First-principles data

chalcopyrite copper gallium selenide(101) (Cu-terminated, with Se and Cu beneath, from the bulk band edges) was studied in hybrid DFT (HSE06), where its valence band maximum below the vacuum level equals 5.54 eV. The (110) surface of Ba2PdO3 [Immm] (ending in Ba2PdO2 over O, from the bulk band edges) was studied in hybrid DFT (HSE06), where its valence band maximum below the vacuum level equals 3.20 eV. The (100) surface of MgHg2S3 [Imm2] (ending in MgHg2S3 over MgHg2S3, from the bulk band edges) was studied in r²SCAN+rVV10, where its valence band maximum below the vacuum level equals 6.01 eV. orthorhombic FeCaOSe(001) [#62] (Ca-terminated, with Se beneath, from the bulk band edges) was studied in DFT (r2SCAN), where its valence band maximum below the vacuum level equals 3.41 eV. The (100) surface of CsGaCl4 [Pnma] (ending in Cl over Cs, from the bulk band edges) was studied in hybrid DFT (HSE06), where its valence band maximum below the vacuum level equals 8.04 eV. Within DFT (r2SCAN), the (101) surface of orthorhombic MgB4 (magnesium tetraboride) [#62] (terminated by 2 B, with B beneath, from the bulk band edges) is found to have a valence band maximum below the vacuum level of 3.58 eV. Within hybrid DFT (HSE06), monoclinic Y3LaSe6(100) [#11] (Se-terminated, with Y beneath, from the bulk band edges) is found to have a valence band maximum below the vacuum level of 5.34 eV. monoclinic SnSr2SbAs(10-1) [#11] (Sn-terminated, with Sb beneath, from the bulk band edges) was studied in r²SCAN+rVV10, where its valence band maximum below the vacuum level equals 3.73 eV. rhombohedral Hf7Ca2O16(11-23) [#148] (terminated by 5 O, with 3 O beneath, from the bulk band edges) was studied in hybrid DFT (HSE06), where its valence band maximum below the vacuum level equals 7.52 eV. Heusler CrRu2Ge(111) (terminated by half a layer of Ru, with Ge beneath, from the bulk band edges) was studied in DFT (r2SCAN), where its valence band maximum below the vacuum level equals 3.91 eV. Within DFT (r2SCAN), the (10-11) surface of Ca3(BO3)2 [R-3c] (ending in O over CaBO, from the bulk band edges) is found to have a valence band maximum below the vacuum level of 4.04 eV. monoclinic MoYO4(11-1) [#15] (terminated by half a layer of O, with Mo beneath, from the bulk band edges) was studied in r²SCAN+U, where its valence band maximum below the vacuum level equals 6.72 eV. Within DFT (r2SCAN), double perovskite IrLa2LiO6(011) (O-terminated, with La beneath, from the bulk band edges) is found to have a valence band maximum below the vacuum level of 4.07 eV. The (001) surface of RbSn2Br5 [I4/mcm] (ending in half a plane of Rb over 2 Br, from the bulk band edges) was studied in r²SCAN+rVV10, where its valence band maximum below the vacuum level equals 5.05 eV. Within hybrid DFT (HSE06), trigonal SrSbAsO6(0001) [#149] (terminated by half a layer of Sr, with 3 O beneath, from the bulk band edges) is found to have a valence band maximum below the vacuum level of 5.47 eV. Within r²SCAN+rVV10, cubic ordered Mg0.75Cd0.25Te(100) [#215] (terminated by Cd (out of MgCd), with 2 Te beneath, from the bulk band edges) is found to have a valence band maximum below the vacuum level of 5.85 eV. Within hybrid DFT (HSE06), half-Heusler IrHfSb(331) [#216] (Hf-terminated, with Ir beneath, from the bulk band edges) is found to have a valence band maximum below the vacuum level of 3.89 eV. Within r²SCAN+rVV10, monoclinic AgBaAsS3(110) [#12] (BaAgS-terminated, with S beneath, from the bulk band edges) is found to have a valence band maximum below the vacuum level of 5.08 eV. Within hybrid DFT (HSE06), orthorhombic ordered Mg0.5Zn0.5Se(010) [#31] (MgSe-terminated, with MgSe beneath, from the bulk band edges) is found to have a valence band maximum below the vacuum level of 6.51 eV. orthorhombic PdSr2O3(110) [#71] (Sr2PdO2-terminated, with O beneath, from the bulk band edges) was studied in DFT (r2SCAN), where its valence band maximum below the vacuum level equals 3.33 eV. Within hybrid DFT (HSE06), defect spinel Ti3Zn2O8(110) (terminated by half a layer of Ti2O4, with 2 O beneath, from the bulk band edges) is found to have a valence band maximum below the vacuum level of 8.98 eV. tetragonal AuPdAgF6(101) [#102] (AuF-terminated, with F beneath, from the bulk band edges) was studied in DFT (r2SCAN), where its valence band maximum below the vacuum level equals 6.88 eV. Within DFT (r2SCAN), orthorhombic PbGaO4B(100) [#62] (terminated by O (out of 3 O), with B, 2 O (out of 3 O) and O beneath, from the bulk band edges) is found to have a valence band maximum below the vacuum level of 7.29 eV. Within DFT (r2SCAN), the (10-14) surface of rhombohedral NaInO2 (sodium indate) [#166] (O-terminated, with NaIn beneath, from the bulk band edges) is found to have a valence band maximum below the vacuum level of 5.51 eV. rhombohedral MgCa4Te5(10-110) [#166] (MgCa4Te5-terminated, with MgCa4Te5 beneath, from the bulk band edges) was studied in hybrid DFT (HSE06), where its valence band maximum below the vacuum level equals 4.89 eV. Within hybrid DFT (HSE06), the (010) surface of monoclinic C2H5AgN2O5 (glycine silver nitrate) [#14] (terminated by 2 O, with H beneath, from the bulk band edges) is found to have a valence band maximum below the vacuum level of 6.93 eV. Within hybrid DFT (HSE06), rhombohedral TeSe2(0001) [#166] (Se-terminated, with Te beneath, from the bulk band edges) is found to have a valence band maximum below the vacuum level of 5.68 eV. Within DFT (r2SCAN), the (110) surface of thorianite (thorium oxide) (terminated by half a layer of ThO2, with ThO2 beneath, from the bulk band edges) is found to have a valence band maximum below the vacuum level of 5.51 eV. Within hybrid DFT (HSE06), tetragonal Cu2BaO2(100) [#141] (terminated by half a layer of Cu, with BaCuO2 beneath, from the bulk band edges) is found to have a valence band maximum below the vacuum level of 4.08 eV. Within hybrid DFT (HSE06), monoclinic CaSr5Te6(10-1) [#12] (CaSr5Te6-terminated, with CaSr5Te6 beneath, from the bulk band edges) is found to have a valence band maximum below the vacuum level of 4.87 eV. orthorhombic C6H6CuN5(001) [#59] (N-terminated, with 2 C, 2 N (out of N2H2), 2 H (out of N2H2), Cu, C2H4 and 2 N beneath, from the bulk band edges) was studied in hybrid DFT (HSE06), where its valence band maximum below the vacuum level equals 6.85 eV. trigonal Ag2SrTe2(10-11) [#164] (Ag-terminated, with Te beneath, from the bulk band edges) was studied in r²SCAN+rVV10, where its valence band maximum below the vacuum level equals 4.51 eV.